Compound & Space group & Functional & Lattice parameter a [Å] & Cell parameter along the b axis [Å] & Unit cell dimension c [Å] \\
\hline
Hf$_3$WSi$_8$ & Amm2 & r2SCAN & 7.192 & 3.626 & 14.39 \\